Simulation summary

Al5P3As2, (100) film, about 8 Å thick ({110} on the underlying cubic axes), with Sb for the outermost As | PBEsol | ionization energy: 5.43 eV
Sn2PtS3Se3 in Cm, atomically thin sheet, layer number N = 1 | r²SCAN+rVV10 (remark: doubtful) | ionization energy: 6.05 eV
rock-salt PbSe in Fm-3m, (001) surface plane, film thickness 9.3 Å | optB88-vdW | surface energy σ: 0.39 J m⁻²
KI in Immm, S substituting for I, under -2.25% of biaxial strain in the (110) plane, 1 in 16 | PBEsol | total spin magnetic moment of the cell: 1 Bohr magnetons
SnSi4C5 in Imm2 | PBE | ρ: 4.188 g/cm³ | average nearest-neighbor distance: 1.918 angstrom | unit-cell parameter a: 3.189 angstrom | cell length b: 16.02 angstrom | cell length c: 4.520 angstrom | mean C–neighbor distance (4 nearest neighbors): 1.962 angstrom
Mg3LiAu2 in P-3m1 | MACE-MPA-0 (machine-learned potential) | formation energy from the elements: -0.53 eV/atom
In3Ga2P4As in Cm, neutral As-on-P antisite defect (AsP) (site 4 of 4), cell size N_atoms = 30 | SCAN | calculated largest gap near E_F: 0.764 eV | calculated HOMO-LUMO gap: 0.764 eV
HgZn3Te2Se2 in Cm | PBEsol | mixing enthalpy with respect to Cm HgZn3Se4 and Cm HgZn3Te4: 25.82 meV atom⁻¹